First-principles data

| crystal | case | theory | remark | transition level above valence band of amorphous In2O3 (+1/-1) [eV] |
|---|---|---|---|---|
| defect complex of an oxygen vacancy and an added nitrogen atom near the a-HfO2/a-In2O3 heterointerface | 2.0 Å into the amorphous HfO2 from interface 1 | HISS | one site in one model; includes a wider rearrangement of the stack; the same calculation in HSE06 missed its lab check | 2.77 |